DFT results

With LAK + Boltzmann transport with a constant relaxation time, we obtain for cubic Ge6 Lu4 Ru7 (space group #229) (r2SCAN-relaxed structure) (remark: the same calculation in r2SCAN missed its lab check on Hall coefficients for a constant mean free path; the mean Hall coefficient's sign depends on the scattering that is assumed) an ordinary R_H at 295 K (low-field limit, negative if electron-like) of -6.76 ×10⁻¹⁰ m³/C.
Calculations on hexagonal Au1 Na2 Sn3 (space group #194) (r2SCAN-relaxed structure) with r2SCAN + Boltzmann transport with a constant relaxation time (remark: this method missed its lab check on Hall coefficients for a constant mean free path; the mean Hall coefficient's sign depends on the scattering that is assumed) yield a weak-field ordinary Hall coefficient at 295 K with the magnetic field along the a axis of 5.21 ×10⁻¹⁰ m³/C, an ordinary Hall resistivity per unit field ρ_H/B at 295 K for weak B along c (negative for electron-like conduction) of 11.9 ×10⁻¹⁰ m³/C and an ordinary ⟨R_H⟩ (295 K, B → 0, orientation average) of 7.44 ×10⁻¹⁰ m³/C.
With r2SCAN+SOC + Boltzmann transport with a constant relaxation time, we obtain for tetragonal Mo1 O6 Rh2 (space group #136) (r2SCAN-relaxed structure) (remark: the same calculation in r2SCAN missed its lab check on Hall coefficients for a constant mean free path; it has a gap, or nearly one, in some functional, so may be no metal; the mean Hall coefficient's sign depends on the scattering that is assumed) a weak-field ordinary Hall coefficient at 295 K with the magnetic field along the a axis of -20.8 ×10⁻¹⁰ m³/C, an ordinary Hall resistivity per unit field ρ_H/B at 295 K for weak B along c (negative for electron-like conduction) of -16.4 ×10⁻¹⁰ m³/C and an ordinary ⟨R_H⟩ (295 K, B → 0, orientation average) of -19.3 ×10⁻¹⁰ m³/C.
Calculations on full-Heusler Ni2NbGa (r2SCAN-relaxed structure) with r2SCAN+SOC + Boltzmann transport with a constant relaxation time (remark: the same calculation in r2SCAN missed its lab check on Hall coefficients for a constant mean free path; the lattice has imaginary phonons at 295 K in one or more functionals) yield an ordinary R_H at 295 K (low-field limit, negative if electron-like) of 1.60 ×10⁻¹⁰ m³/C.
With r2SCAN+SOC + Boltzmann transport with a constant mean free path, we obtain for orthorhombic Pt5 Ti3 (space group #72) (geometry optimized at the r²SCAN level, axis convention a < c < b) (remark: the same calculation in r2SCAN missed its lab check) a weak-field ordinary Hall coefficient at 295 K with the magnetic field along the a axis of 2.82 ×10⁻¹⁰ m³/C, a normal Hall coefficient at 295 K (low field along b, negative for n-type conduction) of -0.886 ×10⁻¹⁰ m³/C, an ordinary Hall resistivity per unit field ρ_H/B at 295 K for weak B along c (negative for electron-like conduction) of 6.25 ×10⁻¹⁰ m³/C and an ordinary ⟨R_H⟩ (295 K, B → 0, orientation average) of 2.73 ×10⁻¹⁰ m³/C.
With PBEsol + Boltzmann transport with a constant mean free path, we obtain for rhombohedral O1 Zr3 (space group #155) (r2SCAN-relaxed structure) (remark: the same calculation in r2SCAN missed its lab check; so anisotropic that a polycrystal's value can lie far from the mean) a weak-field ordinary Hall coefficient at 295 K with the magnetic field along the a axis of -2.54 ×10⁻¹⁰ m³/C, an ordinary Hall resistivity per unit field ρ_H/B at 295 K for weak B along c (negative for electron-like conduction) of 7.40 ×10⁻¹⁰ m³/C and an ordinary ⟨R_H⟩ (295 K, B → 0, orientation average) of 0.775 ×10⁻¹⁰ m³/C.
Calculations on beta-NbPd3 (space group #59) (r2SCAN-relaxed structure, c < a < b) with r2SCAN + Boltzmann transport with a constant mean free path (remark: this method missed its lab check; a component's sign depends on the scattering that is assumed; the bands' parts of the mean Hall coefficient nearly cancel, so unequal scattering could change even its sign; so anisotropic that a polycrystal's value can lie far from the mean) yield a weak-field ordinary Hall coefficient at 295 K with the magnetic field along the a axis of 2.60 ×10⁻¹⁰ m³/C, a normal Hall coefficient at 295 K (low field along b, negative for n-type conduction) of -2.33 ×10⁻¹⁰ m³/C, an ordinary Hall resistivity per unit field ρ_H/B at 295 K for weak B along c (negative for electron-like conduction) of 4.22 ×10⁻¹⁰ m³/C and an ordinary ⟨R_H⟩ (295 K, B → 0, orientation average) of 1.50 ×10⁻¹⁰ m³/C.
Calculations on AuCu3-type ScIn3 (space group #221) (r2SCAN-relaxed structure) with PBEsol + Boltzmann transport with a constant mean free path (remark: the same calculation in r2SCAN missed its lab check) yield an ordinary R_H at 295 K (low-field limit, negative if electron-like) of -1.02 ×10⁻¹⁰ m³/C.
With HSE06 + Boltzmann transport with a constant relaxation time, we obtain for SrSnP (space group P4/nmm) (r2SCAN structure) (remark: the same calculation in r2SCAN missed its lab check on Hall coefficients for a constant mean free path; without dispersion, so weakly bound layers or chains may lie too far apart; so anisotropic that a polycrystal's value can lie far from the mean) a weak-field ordinary Hall coefficient at 295 K with the magnetic field along the a axis of -6.18 ×10⁻¹⁰ m³/C, an ordinary Hall resistivity per unit field ρ_H/B at 295 K for weak B along c (negative for electron-like conduction) of -2.78 ×10⁻¹⁰ m³/C and an ordinary ⟨R_H⟩ (295 K, B → 0, orientation average) of -5.05 ×10⁻¹⁰ m³/C.
With PBEsol + Boltzmann transport with a constant mean free path, we obtain for cubic Cu5 Lu1 (space group #216) (r2SCAN-relaxed structure) (remark: the same calculation in r2SCAN missed its lab check) an ordinary R_H at 295 K (low-field limit, negative if electron-like) of 0.994 ×10⁻¹⁰ m³/C.
Calculations on InMo6Se8 Chevrel phase (r2SCAN-relaxed structure) with r2SCAN + Boltzmann transport with a constant mean free path (remark: this method missed its lab check; a component's sign depends on the scattering that is assumed; the bands' parts of the mean Hall coefficient nearly cancel, so unequal scattering could change even its sign) yield a weak-field ordinary Hall coefficient at 295 K with the magnetic field along the a axis of 1.65 ×10⁻¹⁰ m³/C, an ordinary Hall resistivity per unit field ρ_H/B at 295 K for weak B along c (negative for electron-like conduction) of -5.75 ×10⁻¹⁰ m³/C and an ordinary ⟨R_H⟩ (295 K, B → 0, orientation average) of -0.817 ×10⁻¹⁰ m³/C.
With LAK + Boltzmann transport with a constant mean free path, we obtain for orthorhombic Ba1 Ge2 Li1 (space group #62) (r²SCAN geometry, b < a < c setting) (remark: the same calculation in r2SCAN missed its lab check; the mean Hall coefficient's sign depends on the scattering that is assumed; so anisotropic that a polycrystal's value can lie far from the mean) a weak-field ordinary Hall coefficient at 295 K with the magnetic field along the a axis of -3.35 ×10⁻¹⁰ m³/C, a normal Hall coefficient at 295 K (low field along b, negative for n-type conduction) of -3.26 ×10⁻¹⁰ m³/C, an ordinary Hall resistivity per unit field ρ_H/B at 295 K for weak B along c (negative for electron-like conduction) of -0.041 ×10⁻¹⁰ m³/C and an ordinary ⟨R_H⟩ (295 K, B → 0, orientation average) of -2.22 ×10⁻¹⁰ m³/C.
With r2SCAN+SOC + Boltzmann transport with a constant relaxation time, we obtain for orthorhombic Au1 Ca1 Ga1 (space group #62) (r²SCAN geometry, b < a < c setting) (remark: the same calculation in r2SCAN missed its lab check on Hall coefficients for a constant mean free path; the mean Hall coefficient's sign depends on the scattering that is assumed) a weak-field ordinary Hall coefficient at 295 K with the magnetic field along the a axis of 4.58 ×10⁻¹⁰ m³/C, a normal Hall coefficient at 295 K (low field along b, negative for n-type conduction) of -3.50 ×10⁻¹⁰ m³/C, an ordinary Hall resistivity per unit field ρ_H/B at 295 K for weak B along c (negative for electron-like conduction) of 0.119 ×10⁻¹⁰ m³/C and an ordinary ⟨R_H⟩ (295 K, B → 0, orientation average) of 0.400 ×10⁻¹⁰ m³/C.
With r2SCAN + Boltzmann transport with electron-phonon scattering, we obtain for A15 Mo3Ge (space group #223) (remark: this method missed its lab check on Hall coefficients for a constant mean free path) an ordinary R_H at 295 K (low-field limit, negative if electron-like) of 0.540 ×10⁻¹⁰ m³/C and a phonon-limited μ_H(295 K) of 3.6 cm² V⁻¹ s⁻¹.
With PBEsol + Boltzmann transport with a constant relaxation time, we obtain for rock-salt yttrium phosphide (space group #225) (r2SCAN-relaxed structure) (remark: the same calculation in r2SCAN missed its lab check on Hall coefficients for a constant mean free path) an ordinary R_H at 295 K (low-field limit, negative if electron-like) of -13.1 ×10⁻¹⁰ m³/C.
With PBEsol + Boltzmann transport with a constant relaxation time, we obtain for BaHg (space group Pm-3m) (r2SCAN structure) (remark: the same calculation in r2SCAN missed its lab check on Hall coefficients for a constant mean free path; the mean Hall coefficient's sign depends on the scattering that is assumed) an ordinary R_H at 295 K (low-field limit, negative if electron-like) of 0.004 ×10⁻¹⁰ m³/C.
With PBEsol + Boltzmann transport with a constant mean free path, we obtain for hexagonal ordered Mg0.75Hg0.25 (space group #194) (r2SCAN-relaxed structure) (remark: the same calculation in r2SCAN missed its lab check; a component's sign depends on the scattering that is assumed) a weak-field ordinary Hall coefficient at 295 K with the magnetic field along the a axis of -4.71 ×10⁻¹⁰ m³/C, an ordinary Hall resistivity per unit field ρ_H/B at 295 K for weak B along c (negative for electron-like conduction) of -0.916 ×10⁻¹⁰ m³/C and an ordinary ⟨R_H⟩ (295 K, B → 0, orientation average) of -3.45 ×10⁻¹⁰ m³/C.
Calculations on C15 LaPt2 (r2SCAN-relaxed structure) with HSE06 + Boltzmann transport with a constant relaxation time (remark: the same calculation in r2SCAN missed its lab check on Hall coefficients for a constant mean free path) yield an ordinary R_H at 295 K (low-field limit, negative if electron-like) of 17.7 ×10⁻¹⁰ m³/C.
With PBEsol + Boltzmann transport with a constant relaxation time, we obtain for rock-salt yttrium bismuthide (r2SCAN-relaxed structure) (remark: the same calculation in r2SCAN missed its lab check on Hall coefficients for a constant mean free path; without dispersion, so weakly bound layers or chains may lie too far apart; the mean Hall coefficient's sign depends on the scattering that is assumed) an ordinary R_H at 295 K (low-field limit, negative if electron-like) of 6.72 ×10⁻¹⁰ m³/C.
Calculations on cubic zirconium dodecaboride (ZrB12) (space group #225) (r2SCAN-relaxed structure) with r2SCAN+SOC + Boltzmann transport with a constant mean free path (remark: the same calculation in r2SCAN missed its lab check) yield an ordinary R_H at 295 K (low-field limit, negative if electron-like) of -2.30 ×10⁻¹⁰ m³/C.
Calculations on hexagonal In1 Mg3 (space group #194) (r2SCAN-relaxed structure) with PBEsol + Boltzmann transport with a constant relaxation time (remark: the same calculation in r2SCAN missed its lab check on Hall coefficients for a constant mean free path; the mean Hall coefficient's sign depends on the scattering that is assumed) yield a weak-field ordinary Hall coefficient at 295 K with the magnetic field along the a axis of -0.310 ×10⁻¹⁰ m³/C, an ordinary Hall resistivity per unit field ρ_H/B at 295 K for weak B along c (negative for electron-like conduction) of -1.12 ×10⁻¹⁰ m³/C and an ordinary ⟨R_H⟩ (295 K, B → 0, orientation average) of -0.581 ×10⁻¹⁰ m³/C.
With HSE06 + Boltzmann transport with a constant mean free path, we obtain for orthorhombic Ru1 Ta1 Te4 (space group #31) (r2SCAN-optimized geometry with lattice parameters a < b < c) (remark: the same calculation in r2SCAN missed its lab check; without dispersion, so weakly bound layers or chains may lie too far apart; a component's sign depends on the scattering that is assumed; so anisotropic that a polycrystal's value can lie far from the mean) a weak-field ordinary Hall coefficient at 295 K with the magnetic field along the a axis of 71.0 ×10⁻¹⁰ m³/C, a normal Hall coefficient at 295 K (low field along b, negative for n-type conduction) of -1.76 ×10⁻¹⁰ m³/C, an ordinary Hall resistivity per unit field ρ_H/B at 295 K for weak B along c (negative for electron-like conduction) of -0.976 ×10⁻¹⁰ m³/C and an ordinary ⟨R_H⟩ (295 K, B → 0, orientation average) of 22.8 ×10⁻¹⁰ m³/C.
Calculations on rhombohedral Li5 Sn2 (space group #166) (r2SCAN-relaxed structure) with r2SCAN+SOC + Boltzmann transport with a constant relaxation time (remark: the same calculation in r2SCAN missed its lab check on Hall coefficients for a constant mean free path) yield a weak-field ordinary Hall coefficient at 295 K with the magnetic field along the a axis of 4.21 ×10⁻¹⁰ m³/C, an ordinary Hall resistivity per unit field ρ_H/B at 295 K for weak B along c (negative for electron-like conduction) of 2.74 ×10⁻¹⁰ m³/C and an ordinary ⟨R_H⟩ (295 K, B → 0, orientation average) of 3.72 ×10⁻¹⁰ m³/C.
With r2SCAN + Boltzmann transport with a constant mean free path, we obtain for La5RuPb3 (space group P63/mcm) (r2SCAN structure) (remark: this method missed its lab check; the mean Hall coefficient's sign depends on the scattering that is assumed; the bands' parts of the mean Hall coefficient nearly cancel, so unequal scattering could change even its sign; so anisotropic that a polycrystal's value can lie far from the mean) a weak-field ordinary Hall coefficient at 295 K with the magnetic field along the a axis of -0.440 ×10⁻¹⁰ m³/C, an ordinary Hall resistivity per unit field ρ_H/B at 295 K for weak B along c (negative for electron-like conduction) of 6.20 ×10⁻¹⁰ m³/C and an ordinary ⟨R_H⟩ (295 K, B → 0, orientation average) of 1.77 ×10⁻¹⁰ m³/C.